{"compound": "cesium sodium erbium fluoride Cs₂NaErF₆", "space_group": "#139", "method": "HSE06 hybrid DFT", "remark": "not the ground state; doubtful: the cell isn't fully relaxed", "calculated largest energy gap near the Fermi level [eV]": 7.497, "calculated occupied-unoccupied gap [eV]": 7.497, "highest spin magnetic moment among all atomic sites [Bohr magnetons]": 2.961}
{"compound": "intermetallic NiAgZn₄ (100)", "space_group": "#12", "system": "thickness t = 8.6 Å", "method": "HSE06 hybrid DFT", "work function [eV]": 3.54}
{"compound": "intermetallic Sc₃CoAl₅", "space_group": "#38", "system": "iridium replacing cobalt (IrCo), substituted fraction x = 1/4", "method": "DFT-LDA", "average DOS within approximately ±0.4 eV of the Fermi level [states/eV per atom]": 0.545}
{"compound": "mcbirneyite (Cu₃V₂O₈)", "system": "phosphorus replacing vanadium (P_V), substituted fraction x = 1/4", "method": "PBEsol+DMFT", "maximum dynamically screened moment of a d shell in the paramagnetic state [Bohr magnetons]": 0.901, "largest instantaneous d-electron local moment [Bohr magnetons]": 0.969}
{"compound": "intermetallic Ni₂AgCu₅ (110)", "space_group": "#25", "system": "thickness t = 8.3 Å", "method": "r2SCAN meta-GGA", "average DOS within approximately ±0.2 eV of the Fermi level [states/eV per atom]": 0.536}
{"compound": "strontium ruthenium germanide SrRuGe₃", "space_group": "#107", "system": "(100)-oriented surface, thickness t = 8.9 Å", "method": "r2SCAN meta-GGA", "⟨d_NN⟩ [Å]": 2.585, "z_max − z_min of the slab's atomic positions [Å]": 6.751, "shortest interatomic distance [Å]": 2.399}
{"compound": "In₅AsSb₄ (010)", "space_group": "#8", "system": "thickness t = 9.1 Å", "method": "DFT-LDA", "remark": "doubtful: it includes the strain energy of another functional's geometry", "surface energy σ [J/m^2]": 0.54}
{"compound": "intermetallic Cr₃Pt₅", "space_group": "#65", "method": "DFT (PBEsol)", "remark": "doubtful", "average volume per atom [Å³/atom]": 14.0}